Calculated properties

## amorphous Ga-Zn oxide (Ga:Zn = 5:1), Ga atom (bonded to 4 O; to 5 O without the defect; 2.86 Å from the defect) at an O vacancy with one H 3.9 Å away (charge -1; as H on metal; the missing O was bonded to 2 Ga and 2 Zn; the metals nearest to the vacant site are Ga at 1.4 Å, Ga at 1.7 Å, Ga at 2.1 Å, Ga at 3.0 Å and Ga at 3.6 Å)
DFT-r2SCAN results
remark: not checked against measurements; a learned potential made the glass; metals trap two of the electrons; without the cell's charged background, about 0.2 eV higher per unit of positive charge; with the core hole its sign may differ
Ga 1s XPS binding energy shift (initial-state approximation) referenced to the mean of all Ga sites in the defect-free film: -0.43 eV
initial-state Ga 1s core-level binding energy shift relative to the same atom in the defect-free structure: -0.04 eV

## amorphous In-Ga-O with In:Ga = 1:5, Ga atom (bonded to 4 O; 3.30 Å from the defect) at an O vacancy (charge +2; the missing O was bonded to 1 In and 2 Ga; nearest metals Ga at 1.9 Å, In at 2.2 Å, Ga at 2.3 Å, Ga at 3.2 Å and Ga at 3.3 Å)
DFT-r2SCAN results
remark: not checked against measurements; a learned potential made the glass; without the cell's charged background, about 0.2 eV higher per unit of positive charge; with the core hole its sign may differ
Ga 1s XPS binding energy shift (initial-state approximation) referenced to the mean of all Ga sites in the defect-free film: -0.19 eV
initial-state Ga 1s core-level binding energy shift relative to the same atom in the defect-free structure: -0.08 eV

## amorphous Ga-Zn-O with Ga:Zn = 2:1, Ga atom (bonded to 4 O; 3.54 Å from the defect) at an O vacancy with one H 2.0 Å away (charge -1; as H on metal; the missing O was bonded to 2 Ga and 2 Zn; the metals nearest to the vacant site are Ga at 1.5 Å, Zn at 1.6 Å, Ga at 2.0 Å, Zn at 2.7 Å and Zn at 2.8 Å)
DFT-r2SCAN results
remark: not checked against measurements; a learned potential made the glass; metals trap two of the electrons; without the cell's charged background, about 0.2 eV higher per unit of positive charge; with the core hole its sign may differ
Ga 1s XPS binding energy shift (initial-state approximation) referenced to the mean of all Ga sites in the defect-free film: -0.17 eV
initial-state Ga 1s core-level binding energy shift relative to the same atom in the defect-free structure: 0.20 eV

## amorphous-phase Ga<sub>2</sub>O<sub>3</sub>, Ga atom (bonded to 5 O; 2.54 Å from the defect) at interstitial H (charge -1; as a hydroxyl; nearest metals Ga at 2.5 Å, Ga at 2.5 Å, Ga at 2.7 Å, Ga at 3.2 Å and Ga at 3.2 Å)
DFT-r2SCAN results
remark: not checked against measurements; a learned potential made the glass; metals trap two of the electrons; without the cell's charged background, about 0.2 eV higher per unit of positive charge; with the core hole its sign may differ
Ga 1s XPS binding energy shift (initial-state approximation) referenced to the mean of all Ga sites in the defect-free film: 0.05 eV
initial-state Ga 1s core-level binding energy shift relative to the same atom in the defect-free structure: -0.32 eV

## amorphous InGaZnO_x (In/Ga/Zn molar ratio 3/2/1), Ga atom (bonded to 4 O; 3.65 Å from the defect) at interstitial H (charge +1; as a hydroxyl; nearest metals Ga at 2.4 Å, Zn at 2.7 Å, In at 2.7 Å, Ga at 2.8 Å and In at 3.2 Å)
DFT-r2SCAN results
remark: not checked against measurements; a learned potential made the glass; without the cell's charged background, about 0.2 eV higher per unit of positive charge; with the core hole its sign may differ
Ga 1s XPS binding energy shift (initial-state approximation) referenced to the mean of all Ga sites in the defect-free film: 0.02 eV
initial-state Ga 1s core-level binding energy shift relative to the same atom in the defect-free structure: 0.06 eV

## amorphous InGaZnO_x (In/Ga/Zn molar ratio 1/3/2), Ga atom (bonded to 4 O; 3.69 Å from the defect) at an O vacancy with one H 3.8 Å away (charge -1; as H on metal; the missing O was bonded to 3 Ga; the metals nearest to the vacant site are Ga at 1.4 Å, In at 2.1 Å, Zn at 2.4 Å, Ga at 3.3 Å and Ga at 3.4 Å)
DFT-r2SCAN results
remark: not checked against measurements; a learned potential made the glass; metals trap two of the electrons, and in HSE06 such forms are almost never as stable as charge +1; without the cell's charged background, about 0.2 eV higher per unit of positive charge; with the core hole its sign may differ
Ga 1s XPS binding energy shift (initial-state approximation) referenced to the mean of all Ga sites in the defect-free film: -0.22 eV
initial-state Ga 1s core-level binding energy shift relative to the same atom in the defect-free structure: -0.07 eV

## amorphous InGaZnO_x (In/Ga/Zn molar ratio 1/4/1), Ga atom (bonded to 5 O; 3.48 Å from the defect) at an O vacancy holding one H (charge +1; as H on metal; the missing O was bonded to 3 Ga and 1 Zn; nearest metals Ga at 1.8 Å, Ga at 2.0 Å, Ga at 2.4 Å, Zn at 2.6 Å and Ga at 3.6 Å)
DFT-r2SCAN results
remark: not checked against measurements; a learned potential made the glass; without the cell's charged background, about 0.2 eV higher per unit of positive charge; with the core hole its sign may differ
Ga 1s XPS binding energy shift (initial-state approximation) referenced to the mean of all Ga sites in the defect-free film: -0.24 eV
initial-state Ga 1s core-level binding energy shift relative to the same atom in the defect-free structure: 0.02 eV

## amorphous In-Ga-O with In:Ga = 1:2, Ga atom (bonded to 5 O; 2.08 Å from the defect) at an O vacancy (charge 0; the missing O was bonded to 2 In and 2 Ga; nearest metals In at 1.8 Å, Ga at 2.1 Å, Ga at 2.1 Å, In at 2.6 Å and Ga at 3.3 Å)
DFT-r2SCAN results
remark: not checked against measurements; a learned potential made the glass; with the core hole its sign may differ
Ga 1s XPS binding energy shift (initial-state approximation) referenced to the mean of all Ga sites in the defect-free film: 0.47 eV
initial-state Ga 1s core-level binding energy shift relative to the same atom in the defect-free structure: 0.45 eV

## amorphous InGaZnO_x (In/Ga/Zn molar ratio 2/1/3), Ga atom (bonded to 4 O; 3.53 Å from the defect) at interstitial H (charge +1; as a hydroxyl; nearest metals In at 2.7 Å, In at 2.8 Å, Zn at 2.8 Å, Zn at 2.8 Å and Ga at 3.1 Å)
DFT-r2SCAN results
remark: not checked against measurements; a learned potential made the glass; includes a lasting rearrangement of the glass; without the cell's charged background, about 0.2 eV higher per unit of positive charge; with the core hole its sign may differ
Ga 1s XPS binding energy shift (initial-state approximation) referenced to the mean of all Ga sites in the defect-free film: -0.43 eV
initial-state Ga 1s core-level binding energy shift relative to the same atom in the defect-free structure: -0.11 eV

## amorphous-phase InGaZnO<sub>4</sub>, Ga atom (bonded to 4 O; 3.91 Å from the defect) at an O vacancy with one H 3.4 Å away (charge -1; as H on metal; the missing O was bonded to 3 In and 1 Ga; the metals nearest to the vacant site are Ga at 1.5 Å, Zn at 1.9 Å, Ga at 2.2 Å, Zn at 3.2 Å and Ga at 3.3 Å)
DFT-r2SCAN results
remark: not checked against measurements; a learned potential made the glass; metals trap two of the electrons, and in HSE06 such forms are almost never as stable as charge +1; without the cell's charged background, about 0.2 eV higher per unit of positive charge; with the core hole its sign may differ
Ga 1s XPS binding energy shift (initial-state approximation) referenced to the mean of all Ga sites in the defect-free film: -0.40 eV
initial-state Ga 1s core-level binding energy shift relative to the same atom in the defect-free structure: -0.31 eV

## amorphous In-Ga-O with In:Ga = 3:1, Ga atom (neighbours O at 1.89, 1.89, 1.91 and 1.99 Å; H at 1.86 Å; nearest metal In at 3.10 Å; 1.86 Å from the defect) at an O vacancy holding two H (charge +2; as one H on metal and a hydroxyl; the missing O was bonded to 3 In and 1 Ga; nearest metals Ga at 2.0 Å, In at 2.1 Å, In at 2.2 Å, In at 2.4 Å and In at 3.6 Å)
DFT-r2SCAN results
remark: not checked against measurements; a learned potential made the glass; without the cell's charged background, about 0.2 eV higher per unit of positive charge; with the core hole its sign may differ
Ga 1s XPS binding energy shift (initial-state approximation) referenced to the mean of all Ga sites in the defect-free film: 0.52 eV
initial-state Ga 1s core-level binding energy shift relative to the same atom in the defect-free structure: 0.35 eV

## amorphous Ga-Zn oxide (Ga:Zn = 1:1), Ga atom (bonded to 4 O; 2.29 Å from the defect) at interstitial H (charge -1; as a hydroxyl; nearest metals Ga at 2.3 Å, Zn at 2.4 Å, Zn at 2.6 Å, Zn at 2.7 Å and Zn at 2.9 Å)
DFT-r2SCAN results
remark: not checked against measurements; a learned potential made the glass; metals trap two of the electrons; without the cell's charged background, about 0.2 eV higher per unit of positive charge; with the core hole its sign may differ
Ga 1s XPS binding energy shift (initial-state approximation) referenced to the mean of all Ga sites in the defect-free film: 0.30 eV
initial-state Ga 1s core-level binding energy shift relative to the same atom in the defect-free structure: 0.31 eV